| Compound | Space group | Theory | Result |
|---|---|---|---|
| LiPuBr5 | C2/c | r²SCAN+rVV10 | valence band effective density of states N_v at 300 K 2.5e+20 cm⁻³; splitting between the top valence band and the next same-spin band 0.00 eV; E_VBM − E_VBM(opposite spin) 0.29 eV |
| MgVP2O7 | P-1 | r²SCAN+U | valence band effective density of states N_v at 300 K 1e+21 cm⁻³; splitting between the top valence band and the next same-spin band 0.00 eV |
| monoclinic RbPuGeS3 | P21/m | r²SCAN+rVV10 | valence band effective density of states N_v at 300 K 7e+20 cm⁻³; splitting between the top valence band and the next same-spin band 0.00 eV; E_VBM − E_VBM(opposite spin) 0.79 eV |
| cubic Tm2V2O7 | Fd-3m | r²SCAN+U | valence band effective density of states N_v at 300 K 1.6e+21 cm⁻³; splitting between the top valence band and the next same-spin band 0.00 eV; E_VBM − E_VBM(opposite spin) 1.23 eV |
| rhombohedral UNpO4 | R-3m | r²SCAN+U | valence band effective density of states N_v at 300 K 4.7e+20 cm⁻³; splitting between the top valence band and the next same-spin band 0.12 eV; E_VBM − E_VBM(opposite spin) 2.49 eV |
| monoclinic Tl2VHCl6 | P21/c | r²SCAN+U+rVV10 | valence band effective density of states N_v at 300 K 1.6e+20 cm⁻³; splitting between the top valence band and the next same-spin band 0.00 eV; E_VBM − E_VBM(opposite spin) 0.47 eV |
| triclinic C18H24CuN2O16S2 | P-1 | r²SCAN+rVV10 | valence band effective density of states N_v at 300 K 3.8e+20 cm⁻³; splitting between the top valence band and the next same-spin band 0.84 eV; E_VBM − E_VBM(opposite spin) 0.43 eV |
| trigonal CsMnScCl6 | P312 | r²SCAN+U+rVV10 | valence band effective density of states N_v at 300 K 8.5e+20 cm⁻³; splitting between the top valence band and the next same-spin band 0.00 eV; E_VBM − E_VBM(opposite spin) 1.06 eV |
| K17Fe5O16 | Cm | r²SCAN+U | valence band effective density of states N_v at 300 K 8.3e+20 cm⁻³; splitting between the top valence band and the next same-spin band 0.00 eV; E_VBM − E_VBM(opposite spin) 0.36 eV |
| trigonal BaCoV2O8 | P-3 | r²SCAN+U | valence band effective density of states N_v at 300 K 5.3e+20 cm⁻³; splitting between the top valence band and the next same-spin band 0.00 eV; E_VBM − E_VBM(opposite spin) 0.11 eV |
| Sr2CuO2(CO3) | I-42m | r²SCAN | valence band effective density of states N_v at 300 K 5.4e+19 cm⁻³; splitting between the top valence band and the next same-spin band 1.09 eV; E_VBM − E_VBM(opposite spin) 0.11 eV |
| Li4MnO4 | P-1 | r²SCAN+U | valence band effective density of states N_v at 300 K 7.9e+19 cm⁻³; splitting between the top valence band and the next same-spin band 0.20 eV; E_VBM − E_VBM(opposite spin) 0.52 eV |
| trigonal GdMg2MnH8 | P-3m1 | r²SCAN | valence band effective density of states N_v at 300 K 3.2e+20 cm⁻³; splitting between the top valence band and the next same-spin band 0.01 eV; E_VBM − E_VBM(opposite spin) 0.10 eV |
| monoclinic Ca11Mn2N10 | Cm | r²SCAN | valence band effective density of states N_v at 300 K 1.2e+20 cm⁻³; splitting between the top valence band and the next same-spin band 0.09 eV; E_VBM − E_VBM(opposite spin) 0.30 eV |
| orthorhombic Li5CrBr8 | Cmmm | r²SCAN+U | valence band effective density of states N_v at 300 K 2.4e+20 cm⁻³; splitting between the top valence band and the next same-spin band 0.00 eV; E_VBM − E_VBM(opposite spin) 0.03 eV |
| K6NiBr8 | Fm-3m | r²SCAN+U+rVV10 | valence band effective density of states N_v at 300 K 6.5e+20 cm⁻³; splitting between the top valence band and the next same-spin band 0.00 eV; E_VBM − E_VBM(opposite spin) 0.18 eV |
| trigonal Na6Mn3Cl14 | P3 | r²SCAN+U+rVV10 | valence band effective density of states N_v at 300 K 6.9e+20 cm⁻³; splitting between the top valence band and the next same-spin band 0.00 eV; E_VBM − E_VBM(opposite spin) 0.50 eV |
| monoclinic EuTiO3Br | C2/m | r²SCAN | valence band effective density of states N_v at 300 K 2.4e+20 cm⁻³; splitting between the top valence band and the next same-spin band 0.00 eV; E_VBM − E_VBM(opposite spin) 0.42 eV |
| tetragonal K4BiPu3O12 | I4/mmm | r²SCAN | valence band effective density of states N_v at 300 K 2.7e+20 cm⁻³; splitting between the top valence band and the next same-spin band 0.27 eV; E_VBM − E_VBM(opposite spin) 0.61 eV |
| cubic Ba2NpRuO6 | Fm-3m | r²SCAN | valence band effective density of states N_v at 300 K 1.1e+20 cm⁻³; splitting between the top valence band and the next same-spin band 0.00 eV; E_VBM − E_VBM(opposite spin) 0.41 eV |
| BaRuO4Cl | P-1 | r²SCAN | valence band effective density of states N_v at 300 K 5.8e+20 cm⁻³; splitting between the top valence band and the next same-spin band 0.00 eV; E_VBM − E_VBM(opposite spin) 1.24 eV |
| Na2BaNpCl8 | P2/m | r²SCAN+rVV10 | valence band effective density of states N_v at 300 K 1.8e+20 cm⁻³; splitting between the top valence band and the next same-spin band 0.32 eV; E_VBM − E_VBM(opposite spin) 0.00 eV |
| monoclinic MgNi4O5(O2)2 | P2/c | r²SCAN+U | valence band effective density of states N_v at 300 K 3.9e+19 cm⁻³; splitting between the top valence band and the next same-spin band 0.23 eV; E_VBM − E_VBM(opposite spin) 0.92 eV |
| tetragonal Fr2KMnF6 | I4/mmm | r²SCAN+U | valence band effective density of states N_v at 300 K 1e+21 cm⁻³; splitting between the top valence band and the next same-spin band 1.47 eV; E_VBM − E_VBM(opposite spin) 1.89 eV |